a-InGaZnO4, Zn atom (bonded to 4 O; 3.43 Å from the defect) at interstitial H (charge -1; as a hydroxyl; nearest metals Zn at 2.6 Å, Zn at 2.7 Å, In at 2.7 Å, Ga at 3.1 Å and Ga at 3.3 Å) / LAK on r²SCAN geometries (remark: such values missed their lab check; a learned potential made the glass; metals trap two of the electrons, and in HSE06 such forms are almost never as stable as charge +1; includes a lasting rearrangement of the glass) / quadrupole coupling C_Q of ⁶⁷Zn: 24.7 MHz
amorphous multicomponent oxide with In, Ga and Zn cations in a mole ratio of 2:1:3, Zn atom (neighbours O at 1.98, 2.00 and 2.02 Å; H at 1.59 Å; nearest metal In at 2.87 Å; 1.59 Å from the defect) at an O vacancy holding one H (charge +1; as H on metal; the missing O was bonded to 1 In and 2 Zn; nearest metals Zn at 2.0 Å, Zn at 2.2 Å, In at 2.5 Å, Zn at 3.0 Å and In at 3.1 Å) / LAK on r²SCAN geometries (remark: such values missed their lab check; a learned potential made the glass) / quadrupole coupling C_Q of ⁶⁷Zn: -21.6 MHz / field-gradient asymmetry η: 0.36
amorphous multicomponent oxide with In, Ga and Zn cations in a mole ratio of 1:3:6, Zn atom (bonded to 4 O at 1.90 to 1.99 Å), defect-free, quenched sample 4 / DFT-r2SCAN (remark: such values missed their lab check; a learned potential made the glass) / quadrupole coupling C_Q of ⁶⁷Zn: -13.7 MHz / field-gradient asymmetry η: 0.70
amorphous multicomponent oxide with In, Ga and Zn cations in a mole ratio of 4:2:3, Zn atom (neighbours O at 1.98, 2.01, 2.03 and 2.05 Å; nearest metal Zn at 3.14 Å; 2.38 Å from the defect) at interstitial H (charge +1; as a hydroxyl; nearest metals Zn at 2.3 Å, Zn at 2.4 Å, Zn at 2.4 Å, In at 2.5 Å and Ga at 3.0 Å) / HSE06 on r²SCAN geometries (remark: such values missed their lab check; a learned potential made the glass) / quadrupole coupling C_Q of ⁶⁷Zn: -14.2 MHz / field-gradient asymmetry η: 0.46